HSE06+D3(BJ) gives La substituting for Nb (site 1 of 3) in NbSe2 (P-6m2) (1 in 12) a substitution energy of 0.65 eV.
DFT-PBEsol gives selenium incorporated on the nitrogen sublattice in NbCrN (P4/nmm) (1/8 substitution) a substitution energy of 4.54 eV.
DFT-r2SCAN predicts that cobalt incorporated on the copper sublattice in AuCuZn2 (Pmmn) (1/8 substitution) has a substitution energy of 0.35 eV.
MACE-MPA-0 (machine-learned potential) gives cobalt incorporated on the nickel sublattice in Pd3Ni3In14 (R3m) (1/6 substitution) a substitution energy of 0.48 eV.
WC gives bismuth incorporated on the mercury sublattice in cinnabar-type mercuric telluride (1/12 substitution) (remark: doubtful: it includes the strain energy of another functional's geometry) a substitution energy of 0.15 eV.
MACE-MPA-0 (machine-learned potential) gives Cl substituting for S in Ag2In2SSe3 (C2) (1 in 4) a substitution energy of -0.33 eV.
DFT-HSE06 predicts that magnesium incorporated on the titanium sublattice in TiNbGe (P4/nmm) (1/8 substitution) has a substitution energy of 1.78 eV.
r2SCAN+SOC gives gallium incorporated on the tin sublattice in SnGe5 (P21/m) (1/8 substitution) (remark: doubtful: it includes the strain energy of another functional's geometry) a substitution energy of -0.19 eV.
PET-OMAD-S (machine-learned potential) predicts that Sn substituting for Ga (site 2 of 3) in Ca2Au3Ga4Al (C222) (1 in 12) has a substitution energy of 0.25 eV.
DFT-HSE06 predicts that S substituting for O (next to 1 W) in wolframite-type MgWO4 (P2/c) (1 in 16) has a substitution energy of 4.31 eV.
PET-OMAD-S (machine-learned potential) gives titanium incorporated on the zirconium sublattice in Zr2Co (I4/mcm) (1/16 substitution) a substitution energy of 0.14 eV.
PET-OMat-S (machine-learned potential) predicts that Ti substituting for Mn in VMoMn4 (F-43m) (1 in 16) has a substitution energy of 0.31 eV.
vdW-DF2 gives gallium incorporated on the nickel sublattice in Co2Pd3Ni (Cm) (1/6 substitution) (remark: doubtful: it includes the strain energy of another functional's geometry) a substitution energy of -0.85 eV.
r2SCAN+rVV10 predicts that rhodium incorporated on the cobalt sublattice in CaCo2SiP (I4mm) (1/10 substitution) has a substitution energy of -0.72 eV.
DFT-HSE06 predicts that Fe substituting for Si (next to 2 Si and 6 Zr) in ZrSi2 (Cmcm) (1 in 36) has a substitution energy of 0.75 eV.
DFT-HSE06 predicts that barium incorporated on the strontium sublattice in Sr2RuAlO6 (Fm-3m) (1/8 substitution) (remark: not the ground state; doubtful: it includes the strain energy of another functional's geometry) has a substitution energy of 0.43 eV.